Calculated properties

Crystal	Case	Theory	Remark	Energy of the reaction-path starting point relative to the neutral dangling bond and H2 at infinite separation [eV]	Energy at the top of the minimum-energy path relative to the unreacted neutral dangling bond and isolated H2 [eV]	Energy of the reaction-path end point relative to the neutral dangling bond and H2 at infinite separation [eV]	ΔE(∞), reactants and products each at infinite separation [eV]
near-interface dangling-bond defect on a C atom bonded to three Si atoms, in SiO2 on the polar (0001)/(000-1) surfaces of 4H-SiC	0.8 Å into the 4H-SiC from interface 2, the C face, (000-1), of 4H-SiC against SiO2, total charge 0, reaction: C• + H2 → C-H + H	HISS	one path at one site in one model; the same calculation in HSE06 missed its lab check	0.03	0.76	0.11	0.08